| formula | symmetry | case | method | remark | result |
|---|---|---|---|---|---|
| Y₂GaInN₄ | Pm | - | DFT-LDA | doubtful | direction-averaged hole mass mh (harmonic mean) 1.803 m₀ |
| Ga₂InLuO₆ | R3 | - | GGA-PBE | - | direction-averaged hole mass mh (harmonic mean) 1.971 m₀ |
| Zn₃Mg₂S₄Se | R3m | - | mBJ | - | direction-averaged hole mass mh (harmonic mean) 0.568 m₀ |
| MoWS₂Se₂ | P3m1 | +1.5% biaxial strain in the (0001) plane, other dimensions held | PBE+D3(BJ) | - | direction-averaged hole mass mh (harmonic mean) 0.749 m₀; strain energy per atom 6.192 meV atom⁻¹; mean in-plane stress (negative in compression) 3.702 GPa |
| Zr₂SrBaO₆ | Fm3̄m | - | WC | doubtful | direction-averaged hole mass mh (harmonic mean) 1.192 m₀ |
| Ge9Si | I-4m2 | - | DFT-LDA | doubtful: the gap is so narrow that the bands may be inverted | direction-averaged hole mass mh (harmonic mean) 0.049 m₀ |
| V₂SnMgO₈ | Amm2 | - | DFT-LDA | - | direction-averaged hole mass mh (harmonic mean) 1.263 m₀ |
| Al₃PAs₂ | Imm2 | - | PBEsol+D3(BJ) | - | direction-averaged hole mass mh (harmonic mean) 0.274 m₀; shear modulus (VRH average) 41.14 GPa; Hill Young's modulus EH 105.2 GPa; Hill-averaged Poisson ratio 0.278; Vickers hardness (empirical model) 6.213 GPa |
| ZrHfO₄ | Cmmm | - | GGA-PBEsol | - | direction-averaged hole mass mh (harmonic mean) 2.006 m₀ |
| TaInN₂O | C2/m | at 3 GPa | GGA-PBEsol | - | direction-averaged hole mass mh (harmonic mean) 0.374 m₀ |
| AgLiCl₂ | R3̄m | -2% uniaxial strain along [0001] | GGA-PBE | - | direction-averaged hole mass mh (harmonic mean) 1.083 m₀; strain energy per atom 0.981 meV atom⁻¹; uniaxial stress (tension positive) -0.667 GPa |
| MoWS₄ | - | isolated sheet | optB88-vdW | doubtful | direction-averaged hole mass mh (harmonic mean) 0.508 m₀ |
| GeSi11 | Cm | +3.6% biaxial strain in the (001) plane | optB88-vdW | doubtful: the gap is so narrow that the bands may be inverted | direction-averaged hole mass mh (harmonic mean) 0.186 m₀ |
| AlGa₅N₆ | Cm | -2.4% uniaxial strain along [010] | DFT-LDA | - | direction-averaged hole mass mh (harmonic mean) 0.480 m₀ |
| Zn₃MgO₄ | Pmm2 | +1.5% biaxial strain in the (001) plane | BLYP+D3 | - | direction-averaged hole mass mh (harmonic mean) 0.655 m₀; strain energy per atom 1.213 meV atom⁻¹; mean in-plane stress (negative in compression) 0.757 GPa |
| AlInSc₂O₆ | R3 | +2% biaxial strain in the (0001) plane, other dimensions held | DFT-LDA | doubtful | direction-averaged hole mass mh (harmonic mean) 1.706 m₀ |